We ran r2SCAN on the (110) surface of Zr2MoIn (P4/mmm) (remark: on (110), with the saddle 0.54 eV below the gas) and found that its barrier to splitting gaseous NH3 in r2SCAN is 0.00 eV.
We ran r2SCAN+U on CuVP2O8 (P2_1/m) and found that its largest atomic moment is 0.84 μB, its magnetisation is 0.00 T and its lead of parallel spins over the best other order is -5 meV per magnetic atom.
We ran r2SCAN on the (10-10) Nb6InTe8 surface (P-3) (slab: large) and found that its adsorption energy of OOH by r2SCAN is 1.211 eV.
We ran RPBE on the (112) Ir3SmP surface (I4mm) and found that its adsorption energy of H by RPBE is -0.645 eV, its adsorption energy of CO by RPBE is -2.03 eV and its adsorption energy of H less that of CO by RPBE is 1.39 eV.
We ran r2SCAN on NiCoTi2 (P4/mmm) and found that its shear modulus is 65 GPa and its Young's modulus is 173 GPa.
When Cu8ZrMg3 (P3m1) is calculated with r2SCAN, the density is 6.57 g/cm³, the energy above competing phases is 3 meV/atom, the cohesive energy is 3.64 eV/atom and the states at Fermi level is 0.56 per eV per atom.
When the (001) BiTi3Te surface (P2_1/m) is calculated with r2SCAN, the surface energy is 0.41 J/m2.
When PdGeS (Pca2_1) is calculated with HSE06 with spin-orbit coupling, the calculated band gap is 0.50 eV.
When RuMo (Cmmm) is calculated with r2SCAN, the density is 11.19 g/cm³, the energy above competing phases is 47 meV/atom, the cohesive energy is 5.95 eV/atom and the states at Fermi level is 0.47 per eV per atom.
We ran r2SCAN+rVV10 on Sn2PtLa (Immm) and found that its magnetic moment is 0.00 μB/atom.
When HfTa2W3N3 (Pmmn) is calculated with r2SCAN, the shear modulus is 186 GPa and the Young's modulus is 468 GPa.
We ran r2SCAN+rVV10 on LaSc3Se6 (P21/m) and found that its energy of the cheapest swap of two unlike atoms is 0.97 eV.
We ran r2SCAN on Zr2GaN (P63/mmc) and found that its formation energy is -1.27 eV/atom.
We ran r2SCAN on an isolated Au impurity in Co4Fe (I4/m) and found that its heat of solution of Au is 0.95 eV, its heat of solution of Au at saturation is 0.95 eV and its change of volume by one atom of Au is 7.0 Å³.
When Al3Co6Fe (P2_1/m) is calculated with r2SCAN, the calculated band gap is 0.00 eV.
We ran a hydrogen-like model (on r2SCAN+rVV10's band mass) on Al in an interstitial position (Al_i) in In2Cu2Te3S (C2) (remark: a hydrogen-like estimate) and found that its defect's donor level, below the conduction-band bottom is 0.01 eV.